Simulation summary

periclase (MgO), +1.2% biaxial strain in the (111) plane
functional: HSE06@PBE
calculated bandgap: 5.97 eV
experimental value: unstrained MgO (rock-salt, Fm-3m): band gap = 8.0 eV (approximate value)

Y2Sc3InN6 in Cm, -2.4% biaxial strain in the (001) plane
functional: PBE
conduction-band effective mass: 0.25 m_0

cubic CdK6Cl8 in Fm-3m, No. 225
functional: PBE
crystal density: 2.100 g/cm³
mean NN distance: 2.942 angstrom
a-axis length: 12.59 angstrom
mean K-site bond distance (CN = 6): 3.167 angstrom

hexagonal B6N5As in P-6m2, No. 187
functional: GFN1-xTB (tight binding)
remark: doubtful: it relaxed to a cell whose proportions differ from the given one's by over 8%; without LO-TO splitting
maximum zone-center phonon frequency (no LO-TO splitting): 2112 cm⁻¹

monoclinic HfS3 in P21/m, No. 11, +4.5% biaxial strain in the (001) plane
functional: SevenNet-l3i5+D3(BJ) (machine-learned potential)
volume per atom: 21.0 Å^3/atom

Hf3TiO8 in P-4m2, on the lattice of Hf3ZrO8
functional: GW (G0W0@PBE)
calculated bandgap: 3.73 eV

orthorhombic AlB2N3 in Fmm2, No. 42, at 3 GPa
functional: LDA
volume per atom: 9.1 Å^3/atom

tetragonal ReMnBa2Sb4 in I-4m2, No. 119, +1.5% uniaxial strain along [110]
functional: PBE
volume per atom: 29.6 Å^3/atom

orthorhombic Ti2ZrHfO8 in C222, No. 21, +2% biaxial strain in the (100) plane, other dimensions held
functional: vdW-DF
elastic strain energy: 11.40 meV atom⁻¹
average in-plane stress (σxx + σyy)/2 (tensile > 0): 6.482 GPa

monoclinic Bi4AsO4Br in C2/m, No. 12
functional: MACE-MPA-0 (machine-learned potential)
volume per atom: 20.0 Å^3/atom

Pb2SSe in P4/nmm, +0.75% biaxial strain in the (001) plane
functional: PET-MAD-S 1.6 (machine-learned potential)
elastic strain energy: 1.281 meV atom⁻¹
average in-plane stress (σxx + σyy)/2 (tensile > 0): 0.952 GPa

trigonal GeSiCSn in P3m1, No. 156
functional: MACE-MPA-0 (machine-learned potential)
volume per atom: 18.7 Å^3/atom

orthorhombic GaIn2P2Sb in Imm2, No. 44
functional: PET-OMat-S (machine-learned potential)
bulk modulus: 53 GPa

tetragonal Pd2YSi2 in I4/mmm, No. 139
functional: PET-MAD-S 1.6 (machine-learned potential)
remark: without LO-TO splitting
maximum zone-center phonon frequency (no LO-TO splitting): 449 cm⁻¹

sinoite (Si2N2O), -3% biaxial strain in the (010) plane
functional: HSE06
calculated bandgap: 6.95 eV

LiBi in P4/mmm
functional: PBEsol
mean Fermi velocity ⟨vF⟩: 13.71 10⁵ m/s

monoclinic Co3RuSi8 in C2/m, No. 12
functional: GFN1-xTB (tight binding)
bulk modulus: 161 GPa

rhombohedral ordered Sc0.6In0.4N in R-3m, No. 166, +1.6% biaxial strain in the (0001) plane, other dimensions held
functional: PBEsol
mean NN distance: 2.286 angstrom
shortest In nearest-neighbour distance: 2.329 angstrom
longest In bond length in the first coordination shell: 2.332 angstrom

tetragonal Ti2CaBaO6 in P4/mmm, No. 123
functional: PET-OMAD-S (machine-learned potential)
volume per atom: 11.9 Å^3/atom

tetragonal ReNCl4 in I4, No. 79, +2.4% uniaxial strain along [001], other dimensions held
functional: HSE06@PBE
calculated bandgap: 2.10 eV

trigonal AlGaInP3 in P3m1, No. 156, +1% biaxial strain in the (0001) plane
functional: PBE
calculated minimum direct band gap: 1.057 eV

WC-type VN in P-6m2
functional: PET-MAD-S 1.6 (machine-learned potential)
formation enthalpy: -1.39 eV/atom
experimental value: VN (cubic, Fm-3m): formation enthalpy = -217 kJ/mol, or -1.12 eV/atom

hexagonal Pb3NiDy5 in P63/mcm, No. 193
functional: PBE
a-axis length: 9.176 angstrom
c-axis lattice parameter: 6.684 angstrom

orthorhombic Mo3W4Ta in Cmmm, No. 65, +1% uniaxial strain along [010]
functional: EAM (force field)
elastic strain energy: 1.714 meV atom⁻¹
longitudinal stress in uniaxial tension (+) or compression (−): 3.435 GPa

monoclinic Al4Ni in C2/m, No. 12
functional: LDA
a-axis length: 9.571 angstrom
unit-cell parameter b: 2.724 angstrom
c-axis lattice parameter: 6.683 angstrom
crystal density: 3.878 g/cm³
mean NN distance: 2.487 angstrom
β (conventional cell): 125.0 °

Si2GeO6 in C222, -1.2% biaxial strain in the (100) plane
functional: SevenNet-l3i5 (machine-learned potential)
volume per atom: 14.7 Å^3/atom

tetragonal Sc4YN5 in I4/mmm, No. 139
functional: LDA
remark: doubtful: it includes the strain energy of another functional's geometry
formation enthalpy: -2.24 eV/atom

monoclinic Ti2TaHfSi4 in Pm, No. 6
functional: PBEsol
electronic density of states near the Fermi level (within about 0.2 eV): 0.450 states/eV per atom

GaTe, sheet, +1.5% biaxial strain in its plane
functional: PBEsol
elastic strain energy: 3.289 meV atom⁻¹
average in-plane stress (tensile positive): 1.065 N/m

orthorhombic Zr2PbSrO6 in Pmm2, No. 25, -1.2% uniaxial strain along [010]
functional: PBE
elastic strain energy: 1.309 meV atom⁻¹
longitudinal stress in uniaxial tension (+) or compression (−): -2.207 GPa

clinopyroxene MgGeO3
functional: PBE
remark: doubtful
shortest O nearest-neighbour distance: 1.727 angstrom

trigonal ordered Mg0.5Cd0.5S in P3m1, No. 156, +0.5% uniaxial strain along [1-100]
functional: PBE
lowest optical phonon frequency at Γ (imaginary shown as negative): 64.52 cm⁻¹
mean high-frequency relative permittivity: 4.897
directionally averaged long-wavelength refractive index: 2.213